formula  case  theory  remark  E$_{act}$ vs. separately adsorbed reactants [eV]
reaction Rh(cod)(Cp)* + H* → Rh(cod)* + CpH* on Rh(100)  cod: 1,5-cyclooctadiene  rev-vdW-DF2  this method missed its lab check; the path may rise further; only an estimate, as no saddle converged  0.17
elementary step CHCCCHCHO* + O* → CHCCCHCO* + OH* on Ir(100)  -  RPBE//rev-vdW-DF2  -  1.22